Within ωB97X-D3(BJ), gaseous TiCl4(NCMe)⁻ (doublet, in loosely held pieces, anion of: (acetonitrile)tetrachlorotitanium) is found to have a lowest Hirshfeld partial charge on any Cl atom of -0.30 e, a most positive Hirshfeld charge on a single Cl atom of -0.29 e, a min. Hirshfeld spin on one Cl atom of 0.02 and a highest Hirshfeld-partitioned spin population at a single Cl center of 0.03.